{"compound": "hexagonal Ti₂FeN", "space_group": "No. 194", "method": "LDA", "remark": "doubtful", "enthalpy of formation [eV per atom]": -1.15}
{"compound": "cubic ScAgLi₂", "space_group": "No. 225", "method": "WC", "enthalpy of formation [eV per atom]": 0.03}
{"compound": "orthorhombic Ru₂AgCu₃", "space_group": "No. 38", "method": "HSE06", "enthalpy of formation [eV per atom]": 0.49}
{"compound": "cubic HfScIr₂", "space_group": "No. 221", "method": "MACE-MPA-0 (machine-learned potential)", "enthalpy of formation [eV per atom]": -0.99}
{"compound": "HfZr3Zn8", "space_group": "P3m1", "method": "MACE-MPA-0 (machine-learned potential)", "enthalpy of formation [eV per atom]": -0.27}
{"compound": "trigonal ordered Sc₀.₅Al₂.₅BN₄", "space_group": "No. 156", "method": "LDA", "remark": "doubtful: it includes the strain energy of another functional's geometry", "enthalpy of formation [eV per atom]": -1.37}
{"compound": "trigonal V₂ReS₄Se₂", "space_group": "No. 156", "method": "optB88-vdW", "remark": "doubtful: it includes the strain energy of another functional's geometry", "enthalpy of formation [eV per atom]": -0.79}
{"compound": "hexagonal Pd₂Ge", "space_group": "No. 189", "method": "GGA-PBEsol", "enthalpy of formation [eV per atom]": -0.58}